Calculated properties

When gallium-doped silicon (1×10¹⁷ cm⁻³) strained by +0.6% is calculated with VASP (PBEsol), the Eb is 39.0 meV and the ⟨r²⟩^(1/2) is 2.70 nm.
When GaP containing 3×10¹⁵ magnesium atoms per cm³ and subjected to +0.6% strain is calculated with effective-mass theory with HSE06 parameters and dopant level, the Eb is 43.5 meV and the ⟨r²⟩^(1/2) is 2.55 nm.